Simulation summary

Crystal & Symmetry & Case & Theory & Remark & Result & experiment \\
\hline
HfTiSe$_2$Te$_2$ & #6 & - & PET-MAD-S 1.6 (machine-learned potential) & doubtful: it includes the strain energy of another functional's geometry & formation energy per atom -1.16 eV atom⁻¹ & - \\
GaAl$_2$As$_3$ & #119 & neutral native Ga interstitial (Ga$_{i}$), 30 atoms per supercell, pure elements as reference & PBEsol & - & formation energy 2.67 eV & - \\
tetradymite-type Sb$_2$SeTe$_2$ & - & 2D sheet, 3 ML & HSE06 & - & ionization energy 4.83 eV & - \\
RuIrCu$_6$Al$_8$ & #65 & - & PBE & - & formation energy per atom -0.36 eV atom⁻¹ & - \\
BaSeS$_3$ (100) surface & #11 & slab thickness = 16.3 Å & PBEsol & - & electron affinity χ 3.71 eV & - \\
ZrCoNiSi$_2$ (100) surface & #119 & slab thickness = 3.7 Å & PBEsol & - & E$_{vac}$ − E$_F$ 4.42 eV & - \\
In$_3$GaSe$_3$S & #8 & 2D sheet, 1 monolayer & HSEsol & doubtful & electron affinity χ 4.01 eV & - \\
Be & #194 & neutral vacancy (V$_{Be}$), 36 atoms per supercell, pure elements as reference & SCAN & doubtful: it includes the strain energy of another functional's geometry & formation energy 1.00 eV & Be (hcp, P63/mmc): vacancy formation energy 0.86 eV \\